With r2SCAN, we obtain for RbAu(SO4)2 in P-1, #2 (at 300 K) a phononic part of the thermal conductivity for heat flow along the crystallographic a axis of 2.5 W m⁻¹ K⁻¹.
Calculations on Rb3Ag2CuCl8 in C2/m, #12 with r2SCAN+U+rVV10 yield an atomic volume of 27.6 A^3/atom.
Calculations on Sr4Zn6F19 in I23, #197 (at 300 K) with r2SCAN (remark: metallic, and in good metals electrons carry most of the heat; the lattice part leaves out scattering by electrons, so may be too high) yield a κ_lat (grain size 100 nm) of 1.3 W m⁻¹ K⁻¹, an isochoric heat capacity Cv of 2.87 MJ/(m³ K), a heat-capacity-weighted phonon–phonon linewidth in per cent of frequency of 7.5 and a cubic-to-harmonic force ratio in percent at classical thermal displacements of 29.
With GW (G0W0@HSE06), we obtain for Cu2CdSnTe3S in Cm, #8 a calculated bandgap energy of 0.93 eV.
With r2SCAN+SOC, we obtain for Mn2FeAl in P4mm, #99 an iron orbital moment m_orb for S ∥ c of 0.052 μ_B and a Fe orbital moment for magnetization along the a axis of 0.056 μ_B.
With r2SCAN+rVV10 with HSE06 band edges, we obtain for Im-3 IrP3(100) on P-4m2 AlInAs2(001) [zincblende (100)] (remark: this method missed its lab check) a valence band discontinuity ΔE_v (positive if higher in IrP3) of 1.18 eV and a conduction band discontinuity ΔE_c (positive if higher in IrP3) of 0.48 eV.
Calculations on holes in hafnium diphosphide in Pnma, #62 with HSE06+SOC yield a S (300 K, doping 1e+19 cm⁻³) of 2 uV/K and a S (300 K, doping 1e+21 cm⁻³) of 7 uV/K.
With r2SCAN+rVV10 shifted to the HSE06 gap, we obtain for Cs2CoCrS4 in Fddd, #70 a refractive index n_a at 589 nm of 2.63, a n (E ∥ b, λ = 589 nm) of 2.10 and a real part of the refractive index for E ∥ c at 589 nm of 2.20.
With r2SCAN, we obtain for Ba4Zn3Ge in Pmm2 an EFG tensor eigenvalue V_zz for Ge of -4.77 ×10²¹ V/m², a (V_xx − V_yy)/V_zz at the Ge site of 0.80, a magnitude of the Ge quadrupole coupling constant of 22.6 MHz and a highest-frequency Ge NQR line of 3.56 MHz.
With r2SCAN with HSE06 band edges, we obtain for Y_Ba in barium hydride nitride in R-3m, #166 (remark: further charges may be stable) a (0/+) defect level above the top of the valence band of 1.98 eV.
With r2SCAN+SOC, we obtain for Fe2CoPt8 in C2/m, #12 a Fe orbital moment for magnetization along [0.37 0 1] of 0.082 μ_B, a Co orbital moment for magnetization along [0.37 0 1] of 0.051 μ_B, a Fe orbital moment for magnetization along the b axis of 0.070 μ_B and a Co orbital moment for magnetization along the b axis of 0.083 μ_B.
Calculations on CuMnSeS in R3m, #160 with r2SCAN+SOC yield a magnetic anisotropy constant K of 0.066 MJ/m³ and a MCA energy of 0.034 meV per magnetic atom.
With r2SCAN, we obtain for Au-197 Moessbauer spectrometry of Mg8Rh2Au in C2/m, #12 a gold quadrupole splitting Δ of -1.63 mm/s, an EFG tensor eigenvalue V_zz for Au of -13.6 ×10²¹ V/m² and a (V_xx − V_yy)/V_zz at the Au site of 0.91.
With r2SCAN+SOC, we obtain for Hg2Ru2O7 pyrochlore a ruthenium orbital moment m_orb for S ∥ c of -0.011 μ_B and a Ru orbital moment for magnetization along [110] of -0.009 μ_B.
Calculations on the Sb2TeSe2 (0001)/Zr3GeO8 (001) interface with r2SCAN+rVV10 yield an interface dipole of -0.20 eV.
With r2SCAN with HSE06 band edges, we obtain for interstitial Mg in MgCd3O4 in Pmmm (remark: further charges may be stable) a (0/+) defect level above the top of the valence band of 1.28 eV.
Calculations on the rhombohedral BaTiO3 (11-20)/CdO (100) interface with r2SCAN+rVV10 yield an interface dipole of 1.00 eV.
Calculations on BaSrPt in P3m1, #156 with r2SCAN+rVV10 yield an EFG tensor eigenvalue V_zz for Pt of -0.45 ×10²¹ V/m² and a (V_xx − V_yy)/V_zz at the Pt site of 0.00.
Calculations on Ca2AuGa2 in C2/m with r2SCAN yield an EFG tensor eigenvalue V_zz for Au of 19.1 ×10²¹ V/m², a (V_xx − V_yy)/V_zz at the Au site of 0.39, a magnitude of the Au quadrupole coupling constant of 252 MHz and a highest-frequency Au NQR line of 129 MHz.
With r2SCAN+rVV10, we obtain for Au-197 Moessbauer spectrometry of Cs4Au6S5 in P31m, #157 a gold quadrupole splitting Δ of -5.73 mm/s, an EFG tensor eigenvalue V_zz for Au of -54.0 ×10²¹ V/m² and a (V_xx − V_yy)/V_zz at the Au site of 0.08.
With r2SCAN+SOC, we obtain for Mn2Co3Zn3 in Pmmm a Mn orbital moment for magnetization along the a axis of 0.017 μ_B and a Mn orbital moment for magnetization along the b axis of 0.014 μ_B.
With r2SCAN+SOC, we obtain for V4FeRu in P4/mmm, #123 a magnetic anisotropy constant K of 0.047 MJ/m³ and a MCA energy of 0.0076 meV per magnetic atom.
Calculations on SrMnHfN3 in P2_1/m, #11 with r2SCAN yield an antiferromagnetic transition temperature of 126 K, a molecular-field ordering temperature of 993 K and an energy span of the magnon dispersion of 119 meV.
Calculations on Rb3Na2AuP2 in P63/mmc with r2SCAN+rVV10 yield a magnitude of the Au quadrupole coupling constant of 897 MHz and a highest-frequency Au NQR line of 448 MHz.
Calculations on La_Ba in barium hexafluorohafnate in Cmme, #67 (in the growth that favours it most) with r2SCAN with HSE06 band edges (remark: further charges may be stable) yield a formation energy at the VBM for charge state +1 of -6.18 eV.
Calculations on KPbFeOF6 in P2_1/m, #11 with HSE06 yield a magnitude of the largest Fe magnetic moment within atomic spheres of 4.07 μ_B, a magnitude of the largest O magnetic moment within atomic spheres of 0.56 μ_B and a magnitude of the largest F magnetic moment within atomic spheres of 0.12 μ_B.
With r2SCAN+SOC, we obtain for BaIn2CrF8 in P-1, #2 a Cr orbital moment for magnetization along [1 0.80 0.33] of -0.031 μ_B and a Cr orbital moment for magnetization along [−0.58 1 0.13] of -0.010 μ_B.
Calculations on an Yb3Si5 contact to Ge (111) with r2SCAN yield an interfacial energy of -0.14 J/m2.
Calculations on Nb_W in tricalcium tungstate in R-3, #148 (site 3b at 0 0 0.5, in the growth that favours it most) with r2SCAN with HSE06 band edges yield a formation energy with the Fermi level at midgap of 0.12 eV.
With r2SCAN with HSE06 band edges, we obtain for Mg_Ho in Ba2Ho(BO3)2Cl in P2_1/m, #11 (in the growth that favours it most) (remark: further charges may be stable) a formation energy with the Fermi level at midgap of 0.25 eV.
With r2SCAN, we obtain for Li3CaMnN3 in R-3, #148 a molecular-field ordering temperature of 427 K, an asymptotic Curie temperature of -424 K, a maximum magnon propagation speed of 15 km s⁻¹ and a lowest magnon velocity of 7.6 km s⁻¹.
Calculations on the SnS2/PbI2 vdW heterojunction with r2SCAN+rVV10 with HSE06 band edges yield a conduction band discontinuity ΔE_c (positive if higher in SnS2) of -0.576 eV.